DFT results

Within DFT-HSE06, Bi2FeF8 (C2/m) is found to have an electronic permittivity of 2.85, a refractive index of 1.69, a birefringence of 0.029, a reflectance below the gap of 0.065 and an electronic polarisability of 14.6 Å³ per formula unit.